Compound	Space group	System	Theory	Remark	Result
aluminum nitride	-	vacancy-Li pair (VN–LiAl), charge 0, spin 1/2, about Cs symmetry, nucleus: Al with 4 N at 1.88 to 1.91 Å, 3.0 Å from the atom with the most spin, mean of 2 alike	r2SCAN on HSE06 geometries	-	quadrupole coupling eQVzz/h of ²⁷Al -2.45 MHz; net spin on the atom (in its Voronoi cell) 0.003 electrons
amorphous In-Ga-O with In:Ga = 2:1	-	H atom (of a hydroxyl; nearest O at 0.998 and 1.79 Å; its O has In at 2.12 Å (which has 6 O), In at 2.17 Å (6 O), In at 2.34 Å (6 O)) at interstitial H (charge +1; as a hydroxyl; nearest metals In at 2.4 Å, In at 2.4 Å, In at 2.7 Å, Ga at 2.7 Å and Ga at 2.9 Å)	r²SCAN	such values missed their lab check, which had only other elements; a learned potential made the glass	quadrupole coupling C_Q of ²H 0.199 MHz; field-gradient asymmetry η 0.08
hydroxylated α-Al2O3(0001) (15.3 bridging OH/nm²)	-	Al atom (in C4H10AlO; bonded to O and C, and to 3 O of the surface) of the adsorbed product of the step O-H* + AlMe2(OiPr) → O-AlMe(OiPr)* + CH4, adsorbed at an areal density of 0.73/nm²	PBEsol ΔSCF on r2SCAN+rVV10 geometries	not checked against measurements; the product may have lower forms	core-level Al 2p3/2 binding-energy shift (relative to Al bonded to O and 2 C in gaseous AlMe2(OiPr)) -2.00 eV
gaseous BH2(OMe)	-	name: methoxyborane	G0W0@ωB97X-D3(BJ)//ωB97X-D3(BJ)	-	binding energy of occupied level 1 (counted from the highest, with levels of like energy grouped) 11.7 eV; binding energy of occupied level 2 (counted from the highest, with levels of like energy grouped) 12.3 eV; binding energy of occupied level 3 (counted from the highest, with levels of like energy grouped) 13.3 eV; binding energy of occupied level 4 (counted from the highest, with levels of like energy grouped) 15.3 eV; binding energy of occupied level 5 (counted from the highest, with levels of like energy grouped) 16.3 eV; binding energy of occupied level 6 (counted from the highest, with levels of like energy grouped) 16.5 eV
cubic scandium oxide	Ia-3	Zr-F pair (ZrSc–FO), charge state -2, at the Sc site coordinated by 6 O at 2.08–2.16 Å	r²SCAN	such values missed their lab check	initial-state O 1s binding-energy shift from the perfect crystal (one atom 3.3 Å from the defect's centre) -0.17 eV; initial-state O 1s binding-energy shift from the perfect crystal (one atom 3.5 Å from the defect's centre, the lower in value of 2 sorts there) -0.35 eV; initial-state O 1s binding-energy shift from the perfect crystal (one atom 3.5 Å from the defect's centre, the higher in value of 2 sorts there) -0.13 eV; initial-state O 1s binding-energy shift from the perfect crystal (one atom 4.2 Å from the defect's centre) -0.41 eV; initial-state O 1s binding-energy shift from the perfect crystal (one atom 4.4 Å from the defect's centre) -0.21 eV; initial-state O 1s binding-energy shift from the perfect crystal (one atom 4.9 Å from the defect's centre) -0.63 eV
gaseous SiH3(dmae)	-	name: (2-dimethylaminoethoxy)silane	binary-encounter-Bethe (BEB) theory on G0W0 levels//ωB97X-D3(BJ)	not checked against measurements	total electron-impact ionization cross section at 10 eV 0.127 Å²; total electron-impact ionization cross section at 12 eV 0.648 Å²; total electron-impact ionization cross section at 15 eV 2.44 Å²; total electron-impact ionization cross section at 20 eV 6.75 Å²; total electron-impact ionization cross section at 30 eV 13.3 Å²; total electron-impact ionization cross section at 50 eV 18.6 Å²
Cu interstitial near the amorphous HfO2/amorphous InGaZn4O7 interface	-	1.7 Å from interface 2 on the a-InGaZn4O7 side, q = +3: 4 O neighbours, q = +1: 3 O + 2 Zn neighbours	HISS	one site in one model; shallow levels aren't counted; includes a wider rearrangement of the stack; the defect moves or rebonds away from this site; its depth differs with its charge	stable charge with the Fermi level at the VBM of amorphous InGaZn4O7 3 e; stable charge with the Fermi level at the CBM of amorphous InGaZn4O7 1 e
pristine (10-10) facet of β-phase Si3N4	-	C atom (in a molecule with no bond to the surface; bonded to 3 H and Ga; C-Ga 1.88 Å) of intact adsorbed GaMe3, adsorbed at an areal density of 0.76/nm²	PBEsol ΔSCF on r2SCAN+rVV10 geometries	its lab check passed, but had no case like this; partly dissociated, with a bond stretched by over 18%; at best metastable, as a reacted form is lower; less sure, as electrons probably drifted into a level that the hole pulls down	core-level C 1s binding energy (from the vacuum level of the adsorbate-free surface, calibrated to one measured line) 290.47 eV
clean Cu2O(111)	-	Cl atom (in Cl2HSi; bonded to Si) of reacted SiHCl3 (split into Cl2HSi (on Cu and O) and Cl (on Cu)), adsorbed at an areal density of 0.81/nm²	r2SCAN on r2SCAN+rVV10 geometries	another termination may be more stable; the surface is metastable, as it has a lower form; includes a rearrangement of the slab; other products may be lower	Bader charge of Cl (ground state) -0.73 e
Ru(0001) with 4.0 I per nm² on its terrace	-	etch step *RuI + *I → RuI2(g) (the Ru is an adatom, and takes I from the terrace), 1.01 nm² cell	r2SCAN+rVV10	not checked against measurements	reaction energy (to the adsorbed products, before desorption) 0.19 eV; reaction energy (to the adsorbed product in its lowest form found) -0.33 eV
amorphous Ga-Zn-O with Ga:Zn = 5:1	-	O atom (neighbours Ga at 1.77 Å (which has 4 O), Ga at 1.78 Å (4 O); 2.84 Å from the defect) at an O vacancy (charge +2; the missing O was bonded to 3 Ga; nearest metals Ga at 2.2 Å, Ga at 2.4 Å, Ga at 2.5 Å, Ga at 2.5 Å and Ga at 2.8 Å)	LAK ΔSCF on r2SCAN geometries	not checked against measurements; a learned potential made the glass; includes a lasting rearrangement of the glass; without the cell's charged background, about 0.2 eV higher per unit of positive charge	core-level O 1s binding-energy shift (relative to its element's mean in the defect-free film) -0.57 eV
zinc oxide	-	S-Cu pair (SO–CuZn), charge +2, spin 1/2, about C1 symmetry, nucleus: O with 4 Zn at 1.97 to 2.00 Å, 2.87 Å from the atom with the most spin	DD-PBE0 on HSE06 geometries	-	isotropic ¹⁷O hyperfine coupling a -2.00 MHz; axial ¹⁷O hyperfine coupling b (A∥ = a + 2b) -1.58 MHz; quadrupole coupling eQVzz/h of ¹⁷O -0.65 MHz; net spin on the atom (in its Voronoi cell) 0.007 electrons